First-principles data

r2SCAN meta-GGA gives Hf<sub>4</sub>NbC<sub>4</sub>N (Imm2) a density of 11.97 g/cm^3, an energy relative to competing phases of -3 meV atom⁻¹, an atomization energy per atom of 7.92 eV/atom and a total density of states (TDOS) at E<sub>F</sub> of 0.18 per eV per atom. r2SCAN+U gives La24Cu7MnO48 (C2/m) a volume of 15 A^3/atom. r2SCAN meta-GGA gives a neutral Li vacancy in LiPt (R-3m) (Li-rich) an E<sub>form</sub> of 1.1 eV. r2SCAN meta-GGA gives Mo<sub>2</sub>Ge<sub>2</sub>C (P6<sub>3</sub>/mmc) a volume of 15 A^3/atom. r2SCAN meta-GGA predicts that W<sub>8</sub>MnAl (P4/m) has a rigidity modulus of 113 GPa and a modulus of elasticity of 296 GPa. r2SCAN meta-GGA gives ThPt<sub>3</sub> (R-3m) a density of 17.73 g/cm^3, an energy relative to competing phases of 115 meV atom⁻¹, an atomization energy per atom of 6.78 eV/atom and a total density of states (TDOS) at E<sub>F</sub> of 0.32 per eV per atom. r2SCAN+rVV10, against HSE06's band edges predicts that H at an interstitial site in Na<sub>3</sub>SbO (Cm) has a donor level below the CBM of 0.86 eV, a defect acceptor level above the valence band edge of 0.45 eV, a deepest defect level measured from the nearest band edge of 0.45 eV and an E<sub>f</sub>(H_i⁺, E<sub>F</sub> = E<sub>VBM</sub>) of 0.69 eV. r2SCAN+rVV10 gives In19As14Te7 (P31m) an E<sub>form</sub> of -0.3 eV/atom.